Simulation summary

Compound & System & Method & Remark & Vertical emission energy if radiative (electron capture at charge 0) [eV] & Vertical photoionization energy (electron release from charge -1) [eV] \\
\hline
monoclinic HfO2 & complex formed by In on the Hf site and an O vacancy, 3-coordinate O site, mean O–Hf bond length 2.08 Å, spin-only moments 1 μB (charge 0) and 0 μB (charge -1) & DD-r2SCAN & one charge is never the lowest (negative U); such values missed their lab check & 1.22 & 4.29 \\